hexagonal SiGe in No. 187, -1.5% biaxial strain in the (10-10) plane by r2SCAN → E(ε) − E(0) 6.603 meV per atom, mean in-plane stress (negative in compression) -3.240 GPa
rhombohedral SnGe in No. 166, -1.5% biaxial strain in the (0001) plane by MACE-MPA-0 (machine-learned potential) → E(ε) − E(0) 3.736 meV per atom, mean in-plane stress (negative in compression) -1.458 GPa
monoclinic Ge5C7 in No. 8, -2.25% biaxial strain in the (010) plane, other dimensions held by PET-OMAD-S (machine-learned potential) → E(ε) − E(0) 9.129 meV per atom, mean in-plane stress (negative in compression) -5.591 GPa
rhombohedral PdNi in No. 166, +1% biaxial strain in the (0001) plane by MACE-MPA-0 (machine-learned potential) → E(ε) − E(0) 2.619 meV per atom, mean in-plane stress (negative in compression) 3.040 GPa